Compound; Case; Theory; Remark; Result
silicon (111) terminated by hydrogen on each top silicon atom, then given 6.9 more hydrogen atoms per nm²; recoil ejection of H from the surface, hydrogen at the very top of the slab, attached through 1 H–Si bond, recoiling perpendicularly outward, 0 K, 1.15 nm² cell; PBEsol on r2SCAN geometries; the same calculation in r2SCAN missed its lab check on differences between elements' cohesive energies; energy required to fully detach neutral H without re-optimisation of any atomic positions 3.85 eV
Si0.5Ge0.5(100)-(2×1) with one H per dimer atom plus 13.1 additional O per nm²; recoil ejection of SiO from the surface, SiO with its shared ligands kicked outward normal to the surface, its Si bonded to 3 surface O atoms and its O atoms making 1 bonds to surface Si, Si 4.83 Å under the uppermost atom, 1.22 nm², 0 K; RPBE on r2SCAN geometries; not checked against measurements; E_removal (neutral SiO to infinite separation, unrelaxed) 13.22 eV
initially bare Ru(10-10), then modified (added O: 13.1 per nm²); recoil ejection of O from the surface, kick along the outward normal to the O atom, which has 2 O-Ru bonds to the surface and is outermost, 0.92 nm² cell at 0 K; PBEsol on r2SCAN geometries; the same calculation in r2SCAN missed its lab check on differences between elements' cohesive energies; energy required to fully detach neutral O without re-optimisation of any atomic positions 5.62 eV
α-quartz SiO2 (0001) face, 9.7 geminal silanols per square nanometre, after adding 1.4 HF units per square nanometre; recoil ejection of H2O from the surface, 0 K, 1.44 nm² cell, kick of H2O as one unit along the outward surface normal, not covalently bound, H outermost; r2SCAN+rVV10 on r2SCAN geometries; not checked against measurements; E_removal (neutral H2O to infinite separation, unrelaxed) 0.84 eV